First-principles data

1. Na₂PbO₂ (sodium plumbite) (No. 60): HSE calculated band gap 3.30 eV
2. CaTa₂O₆ (calcium metatantalate) (No. 60): HSE net spin moment 0.00 μ_B/atom
3. 1T-GeS2 (P-3m1), carriers: electrons, per-atom: 0.05: r²SCAN SC transition temperature (r2SCAN, electron-doped, 0.05 e⁻/atom) 2.2 K, T_c (anisotropic, r2SCAN, 0.05 e⁻/atom doping) 2.3 K, r2SCAN electron-phonon coupling constant λ at a doping of 0.05 electrons per atom 0.47, r2SCAN logarithmically averaged phonon energy ħω_log with 0.05 added electrons per atom 24.2 meV
4. IrY₆Se₅ (No. 12): r²SCAN+rVV10 hyperbolic bandwidth 0.00 eV, chroma C* 10, L* 58, colour coordinate a* 10, b* color value (+ yellow, − blue) 2, lowest plasma energy ħω_p over all polarisations 1.70 eV